Simulation summary

MgAl2Se4 (space group I-4, tetragonal) / HSE / computed Eg (direct): 3.731 eV / arithmetic mean of the Voigt and Reuss shear moduli: 20.74 GPa / Hill-averaged Young's modulus: 52.34 GPa / single-crystal elastic constant C11: 54.33 GPa / single-crystal elastic constant C12: 23.32 GPa / single-crystal elastic constant C13: 30.68 GPa
Ag8SF6 (space group R-3, rhombohedral) / r2SCAN+D4 / computed Eg (direct): 0.527 eV